Simulation summary

crystal, space group, method, nearest neighbours (Mn–In) [Å], nearest neighbours (In–Ge) [Å], nearest neighbours (Y–Mn) [Å]
Ge2 In3 Mn1 Y3, "P-62m, No. 189", r2SCAN meta-GGA, 2.79, 2.85, 3.04